With r2SCAN+rVV10, we obtain for NiCp2 adsorbed on Ir(111), with a quarter layer of O in fcc hollows (2×2) (molecularly adsorbed at 0.98 per nm²) (remark: partly dissociated, with a bond stretched by over 18%) a largest Ni-C bond length change, adsorbed minus free molecule of 1.528 Å.